Calculations on rhombohedral Zr2Mn3Be14 in R-3m, #166 with DFT (r2SCAN) yield a K_0 of 116 GPa.
Calculations on monoclinic Cu4PdAl5O10 in C2/m, #12 with DFT (r2SCAN) yield a K_0 of 191 GPa.
Calculations on hexagonal TiMn2GaC2 in P6_3/mmc, #194 with DFT-PBEsol yield a K_0 of 201 GPa.
Calculations on orthorhombic VPd2Cu in Pmmm, #47 with DFT (r2SCAN) yield a K_0 of 172 GPa.
Calculations on tetragonal Si3O4N2H2 in I-42m, #121 with r²SCAN+rVV10 yield a K_0 of 26 GPa.
Calculations on cubic Ca3LaAs3 in P2_13, #198 with DFT (r2SCAN) yield a K_0 of 51 GPa.
Calculations on monoclinic Sc2Mn3Si in C2, #5 with DFT (r2SCAN) yield a K_0 of 75 GPa.
Calculations on Co3Zn3C in Fd-3m with DFT-PBEsol yield a K_0 of 210 GPa.